{"formula": "HgCd3Se4", "sg": "P-43m", "case": "Cd vacancy", "xc": "DFT-HSE06", "transition level ε(+4/+2) measured from the VBM [eV]": 0.00, "transition level ε(+4/+2) measured down from the CBM [eV]": 1.06, "transition level ε(+2/0) measured from the VBM [eV]": 0.37, "transition level ε(+2/0) measured down from the CBM [eV]": 0.70, "transition level ε(0/-2) measured from the VBM [eV]": 0.73, "transition level ε(0/-2) measured down from the CBM [eV]": 0.34}
{"formula": "Ba₆Y₂W₃O₁₈ (011̄2) surface", "sg": "R3̄m", "case": "Y termination above BaO", "xc": "DFT-r2SCAN", "onset of empty surface states below the bulk CB edge [eV]": 1.08, "isotropic part of the surface stress tensor (positive for tension) [N/m]": 0.4}